Simulation summary

| Crystal | Space group | Case | Functional | Result |
|---|---|---|---|---|
| Li6CoPb2 | P-62m | - | PBEsol | mean atomic volume 18.0 Å3/atom |
| ordered BaZr0.5Ti0.5O3 | P4/mmm, #123 | -0.8% isotropic strain within the (100) plane | PET-OMat-S (machine-learned potential) | strain energy Es 1.810 meV per atom; average in-plane normal stress (+ tensile, − compressive) -2.607 GPa |
| PtPd2Ni3Si3 | Amm2 | -1.6% biaxial strain in the (010) plane | PBE | cell length a 3.452 Å; b 10.84 Å; lattice parameter c 6.089 Å; density ρ 9.735 g cm⁻³; mean NN distance 2.361 Å; shortest Si–neighbor distance in the first coordination shell 2.313 Å |
| lithium indate (LiInO2) | I4_1/amd, #141 | pressurized to 10 GPa | PBEsol | lowest ω_opt(Γ) (< 0 if imaginary) 145.5 cm^-1; average ε∞ 4.363; orientationally averaged refractive index in the long-wavelength limit 2.089; signed birefringence (nε − nω) -0.038 |